First-principles data

Pt/InAs(110) contact
functional: DFT-r2SCAN
interface energy: -0.273 J/m²

Na/GaP(110) contact
functional: DFT-r2SCAN
interface energy: -0.139 J/m²

Zr2Si/Si(111) contact
functional: DFT-r2SCAN
interface energy: 0.839 J/m²

TiSi/AlGaSb2(110) contact
functional: DFT-r2SCAN
interface energy: 0.985 J/m²

HfSi/InP(100) contact
functional: DFT-r2SCAN
interface energy: 0.453 J/m²

CoSi2 on AlSb(001)
functional: DFT-r2SCAN
interface energy: 1.55 J/m²

W/InGaP2(001) contact
functional: DFT-r2SCAN
interface energy: 1.39 J/m²

Be/InGaP2(001) contact
functional: DFT-r2SCAN
interface energy: 1.41 J/m²